According to MS2, InBP2 [P-4m2] has a ΔH_f of 0.02 eV per atom. According to r2SCAN+D3(BJ), ordered Ga0.75In0.25P [Cm] (remark: doubtful: it includes the strain energy of another functional's geometry) has a ΔH_f of -0.44 eV per atom. At the r²SCAN level, ordered Hg0.125Zn0.875Te [Pm] shows a ΔH_f of -0.51 eV per atom. Experiment gives AlP (F-43m) a formation enthalpy of -166.5 kJ/mol, or -0.8628 eV/atom (single crystal, 298 K). According to GGA-PBEsol, wurtzite AlP [P63mc] has a ΔH_f of -0.58 eV per atom. According to SevenNet-l3i5 (machine-learned potential), Y3InGaN5 [R3m] has a ΔH_f of -0.97 eV per atom. According to r²SCAN, ordered In0.5Ga0.5P0.25As0.75 [R3m] (remark: doubtful: it includes the strain energy of another functional's geometry) has a ΔH_f of -0.40 eV per atom. Experiment gives TiO2 (rutile, P42/mnm) a formation enthalpy of -945 kJ/mol (298 K). At the SevenNet-0 (machine-learned potential) level, TiO2 [P42/nmc] shows a ΔH_f of -2.97 eV per atom. At the GGA-PBE level, BaSrZrRuO6 [Pmmm] (remark: doubtful) shows a ΔH_f of -2.52 eV per atom. At the optB88-vdW level, NbSiC2 [P63mc] shows a ΔH_f of 0.06 eV per atom. At the r²SCAN level, Ga3Al2N2Sb3 [Imm2] (remark: doubtful: it includes the strain energy of another functional's geometry) shows a ΔH_f of -0.16 eV per atom. According to GGA-PBE, ordered ZnS0.75Se0.25 [P3m1] has a ΔH_f of -0.77 eV per atom. According to SevenNet-l3i5 (machine-learned potential), L12 Ni3Fe has a ΔH_f of -0.09 eV per atom. At the rSCAN level, TaVO5 [Pmc21] (remark: doubtful: it includes the strain energy of another functional's geometry) shows a ΔH_f of -2.64 eV per atom. According to MACE-MPA-0+D3(BJ) (machine-learned potential), Ti3Si3N8 [Pm] has a ΔH_f of -1.22 eV per atom. According to r²SCAN, CaMnAsBr [Pmm2] (remark: not the ground state; doubtful: it includes the strain energy of another functional's geometry) has a ΔH_f of -1.05 eV per atom. According to GGA-PBE, NiHI [P63/mmc] has a ΔH_f of 0.07 eV per atom. At the r²SCAN level, Bi2TiAlO6 [R3] shows a ΔH_f of -2.24 eV per atom. According to revPBE, AgAuY2O4 [P-6m2] (remark: doubtful: it includes the strain energy of another functional's geometry) has a ΔH_f of -2.18 eV per atom. According to PET-OMat-S (machine-learned potential), BaSnSTe [Pmm2] has a ΔH_f of -0.98 eV per atom. According to GGA-PBE, Hf4ZrC4N [R3m] has a ΔH_f of -1.19 eV per atom. At the rSCAN level, Ru2CoNi [P4/mmm] shows a ΔH_f of 0.25 eV per atom. At the GGA-PBEsol level, GaLuO3 [R3c] shows a ΔH_f of -2.75 eV per atom. At the PET-OMat-S (machine-learned potential) level, Laves phase CsBi2 [Fd-3m] shows a ΔH_f of -0.29 eV per atom. According to GGA-PBE, HfMnW [Imma] has a ΔH_f of -0.19 eV per atom. At the PET-MAD-S 1.6 (machine-learned potential) level, SnYSbS4 [I-4m2] shows a ΔH_f of -0.99 eV per atom. At the MACE-MPA-0 (machine-learned potential) level, KBiO2 [R-3m] shows a ΔH_f of -1.47 eV per atom. At the DFT-LDA level, TlGaTe2 [I4/mcm] shows a ΔH_f of -0.32 eV per atom. At the GGA-PBEsol level, Cd3Mg3SSe5 [P3m1] shows a ΔH_f of -0.90 eV per atom. At the DFT-LDA level, ordered Ga0.5Al1.5BP3 [P31m] (remark: doubtful: it includes the strain energy of another functional's geometry) shows a ΔH_f of -0.36 eV per atom. At the r²SCAN level, ordered ZnS0.8Se0.2 [Imm2] shows a ΔH_f of -0.95 eV per atom. At the GGA-PBE level, CsCuI3 [P63/mmc] shows a ΔH_f of -0.77 eV per atom. At the GGA-PBEsol level, ordered Sn0.25Ge0.75Te [C2/m] shows a ΔH_f of -0.14 eV per atom.